PBEsol ΔSCF on r2SCAN+rVV10 geometries predicts that a Cl atom (bonded to Al; one of 3 alike) of intact adsorbed AlCl3 on dimerized (100) face of Si₀.₅Ge₀.₅, each dimer carrying OH on its silicon atom and H on its germanium atom, with the OH groups zigzagging from side to side along the row (θ = 0.82 nm⁻²) (remark: not checked against measurements; one random arrangement of the alloy) has a Cl 2p3/2 binding energy shift relative to Cl bonded to Al in gas-phase AlCl₃ of -2.62 eV.
PBEsol ΔSCF on r2SCAN+rVV10 geometries predicts that a Cl atom (in Cl3Si; bonded to Si, and to Zn of the surface; Cl-Si 2.10 Å, Cl-surface Zn 2.56 Å) of the adsorbed product of the step Si2Cl6 → SiCl3* + SiCl3* (SiCl3 = trichlorosilyl) on ZnO(101̄0) (wurtzite, clean surface) (θ = 0.75 nm⁻²) (remark: not checked against measurements; the product may have lower forms) has a Cl 2p3/2 binding energy shift relative to Cl bonded to Si in gas-phase Si₂Cl₆ of -0.79 eV.
PBEsol ΔSCF on r2SCAN+rVV10 geometries gives a Cl atom (in Cl2Si; bonded to Si, and to Ti of the surface; one of 2 alike) of the adsorbed product of the step SiCl3* → SiCl2* + Cl* (earlier: Si2Cl6 dissociates at its bond to SiCl3; SiCl3 = trichlorosilyl) on bare, unpassivated (100) TiN (θ = 0.86 nm⁻²) (remark: not checked against measurements; the program warned about the relaxation's electronic state; the product may have lower forms) a BE(Cl 2p3/2) + Φ(adsorbate-free surface) − BE(Cl 2p3/2, Cl bonded to Si in Si₂Cl₆ gas) of -3.78 eV.
r2SCAN ΔSCF on r2SCAN+rVV10 geometries gives a Cl atom (bonded to B; one of 2 alike) of intact adsorbed BCl3 on fluorinated (001) surface of monoclinic HfO₂ with a bridging F coverage of 7.6 nm⁻² (θ = 0.95 nm⁻²) (remark: not checked against measurements; one of several forms of this termination; the surface is metastable, as it has a lower form; partly dissociated, with a bond stretched by over 18%) a Cl 2p3/2 binding energy shift relative to Cl bonded to B in gas-phase BCl₃ of -2.57 eV, an initial-state term of ΔEB(Cl 2p3/2) relative to Cl attached to B in BCl₃ gas of -1.42 eV and a final-state term of ΔBE(Cl 2p3/2) vs. gas-phase BCl₃ (reference Cl bonded to B) of -1.15 eV.
PBEsol ΔSCF on r2SCAN+rVV10 geometries predicts that a Cl atom (in Cl2HSi; bonded to Si; Cl-Si 2.02 Å) of reacted SiHCl3 (split into Cl2HSi (on O) and Cl (on In)) on adsorbate-free In₂O₃(111) in the bixbyite structure (θ = 0.56 nm⁻²) (remark: not checked against measurements; other products may be lower) has a Cl 2p3/2 binding energy shift relative to Cl bonded to Si in gas-phase SiHCl₃ of -0.98 eV.
HSE06 ΔSCF on r2SCAN+rVV10 geometries predicts that a Cl atom (bonded to Al of the surface) of reacted SiMe3Cl (split into C3H9Si (on F) and Cl (on Al)) on AlN(0001), with three F for every four top Al atoms (coverage 1.00 per nm²) (remark: not checked against measurements; the slab has an unscreened polarization field; other products may be lower) has a Cl 2p3/2 XPS chemical shift from Cl bound to Si in gas-phase chlorotrimethylsilane (TMSCl) of -0.59 eV.
r2SCAN ΔSCF on r2SCAN+rVV10 geometries predicts that a Cl atom (bonded to 4 Cu of the surface) of reacted HCl (split into Cl (on Cu) and H (on Cu)) on bare (100)-oriented copper surface (θ = 0.99 nm⁻²) (remark: not checked against measurements; other products may be lower) has a BE(Cl 2p3/2) + Φ(adsorbate-free surface) − BE(Cl 2p3/2, Cl bonded to H in HCl gas) of -4.12 eV, a Cl 2p3/2 BE shift, initial-state part (adsorbate-free surface WF added, reference: Cl bonded to H in gas-phase HCl) of 0.29 eV and a Cl 2p3/2 BE shift due to final-state effects, referenced to Cl bound to H in HCl vapor (WF of the adsorbate-free surface added to the BE) of -4.41 eV.
r2SCAN ΔSCF on r2SCAN+rVV10 geometries predicts that a Cl atom (bonded to Ge of the surface; accepting an H bond from O) of reacted ZrCl4 (split into Cl3HOZr (with OH from the slab, on O) and Cl (on Ge)) on (OH + H)/Ge(100)-(2×1) (one pair per dimer, all OH on one side of the row) (θ = 0.78 nm⁻²) (remark: not checked against measurements; other products may be lower) has a Cl 2p3/2 binding energy shift relative to Cl bonded to Zr in gas-phase ZrCl₄ of -2.57 eV, an initial-state term of ΔEB(Cl 2p3/2) relative to Cl attached to Zr in ZrCl₄ gas of -0.62 eV and a final-state term of ΔBE(Cl 2p3/2) vs. gas-phase ZrCl₄ (reference Cl bonded to Zr) of -1.95 eV.
PBEsol ΔSCF on r2SCAN+rVV10 geometries gives a Cl atom (in AlClHO; bonded to Al; accepting an H bond from O) of the adsorbed product of the step O-AlCl2* + H2O → O-AlCl(OH)* + HCl (earlier: AlCl3 monomer binds at O-H and loses Cl as HCl) on (0001) face of hexagonal-phase La₂O₃ after hydroxylation, with OH at an areal density of 10.0 nm⁻² (θ = 0.83 nm⁻²) (remark: not checked against measurements; one of several forms of this termination; the surface is metastable, as it has a lower form; the product may have lower forms; a little less sure, as it converged slowly) a Cl 2p3/2 binding energy shift relative to Cl bonded to Al in gas-phase AlCl₃ of -3.45 eV.
PBEsol ΔSCF on r2SCAN+rVV10 geometries predicts that a Cl atom (bonded to Al, and to Ga of the surface) of intact adsorbed AlMe2Cl on bare, unpassivated (101̄0) GaN (θ = 1.01 nm⁻²) (remark: not checked against measurements; at best metastable, as a reacted form is lower) has a Cl 2p3/2 core-electron binding-energy shift relative to molecular dimethylaluminium chloride in the gas phase, Cl bound to Al of -1.00 eV.
RPBE ΔSCF on r2SCAN+rVV10 geometries predicts that a Cl atom (in Cl4W; bonded to W, and to Ti of the surface; one of 4 alike) of reacted WCl5 (split into Cl4W (on Si and Ti) and Cl (on Ti)) on bare C54-TiSi2(001) (coverage 0.64 per nm²) (remark: not checked against measurements; the thin slab distorts; the surface is metastable, as it has a lower form; other products may be lower) has a BE(Cl 2p3/2) + Φ(adsorbate-free surface) − BE(Cl 2p3/2, Cl bonded to H in HCl gas) of -4.82 eV.
PBEsol ΔSCF on r2SCAN+rVV10 geometries gives a Cl atom (bonded to Si, and to 3 Ta of the surface) of intact adsorbed SiMe3Cl on bare (110)-oriented tantalum surface (θ = 0.81 nm⁻²) (remark: not checked against measurements; at best metastable, as a reacted form is lower) a core-level Cl 2p3/2 binding-energy shift (relative to Cl bonded to Si in gaseous SiMe3Cl, after adding the adsorbate-free surface's work function) of 0.44 eV.